formula  case  functional  remark  result
interstitial C near the nitrided SiO2/4H-SiC(11-20) interface  0.9 Å into the amorphous SiO2 from interface 2, bonded to 1 N at charge +2, bonded to 1 H + 1 O + 2 Si at charge -2, Fermi level at the VBM of 4H-SiC, against graphite  HISS  one site in one model; the defect moves or rebonds away from this site; not checked against measurements  formation energy of the defect with charge q = -1 7.80 eV
SiH3SiH2 adsorbed on Si-terminated tetragonal MoSi2(112) precovered with 3.6 (Cp) per nm²  surface cell area 1.65 nm²  optB88-vdW//rev-vdW-DF2  the same calculation in rev-vdW-DF2 missed its lab check on clean surfaces; the search may have missed a lower arrangement of the layer  formation energy ΔEf with respect to gaseous SiH4 and H2 0.03 eV
CH2OH adsorbed on O-precovered Rh(111) with 11.9 O atoms per nm²  surface cell area 1.01 nm²  optB88-vdW//rev-vdW-DF2  the same calculation in rev-vdW-DF2 missed its lab check on clean surfaces; the layer rearranges into a higher form than its reference, and a lower one may exist  ΔEf (vs. CH4(g), H2O(g), H2(g)) 1.20 eV; adsorption energy penalty vs. the clean surface (positive = weaker binding) 0.33 eV
Al(CH3)2 on Cl-precovered (8.8 nm⁻²) Al-terminated γ-TiAl(110)  surface cell area 1.37 nm²  optB88-vdW//rev-vdW-DF2  the same calculation in rev-vdW-DF2 missed its lab check on clean surfaces; the surface itself rearranges; the layer rearranges into a lower form than its reference; the search may have missed a lower arrangement of the layer; may include a further rebuilding of the surface; the layer is metastable  reaction energy of formation from solid aluminum, gaseous CH4 and gaseous H2 0.38 eV